Crystal & Theory & Result \\
\hline
Pb(001) on top of B-ended aluminium diboride-type VB2(0001) & r2SCAN+rVV10 & work of interfacial separation per unit area 1.55 J/m²; work of adhesion (capped at twice the metal surface energy) 0.93 J/m²; contact angle θ 0 degrees; equilibrium interfacial distance d_0 2.41 Å \\
Pa-3 PdAs2(110) on Fm-3m ZrO2(110) & r2SCAN+rVV10 & shortest interfacial contact distance 1.83 Å; dipole-induced potential shift at the interface 1.72 eV \\
film of hexagonal TaSi2(0001) on hexagonal CdSe(10-10) & r2SCAN+rVV10 & shortest interfacial contact distance 2.63 Å; dipole-induced potential shift at the interface -0.60 eV \\
HgZnSe (Hg fraction 0.375)/Hg0.375Mg0.625S0.625Se0.375 heterostructure, pseudomorphic on Hg0.5625Mg0.4375S(001) & HSE06+SOC & band offset CBM(Hg0.375Mg0.625S0.625Se0.375) − CBM(Hg0.375Zn0.625Se) 0.266 eV; band offset VBM(Hg0.375Zn0.625Se) − VBM(Hg0.375Mg0.625S0.625Se0.375) 0.702 eV; theoretical band gap E_g of Hg0.375Zn0.625Se 1.125 eV; theoretical band gap E_g of Hg0.375Mg0.625S0.625Se0.375 2.094 eV \\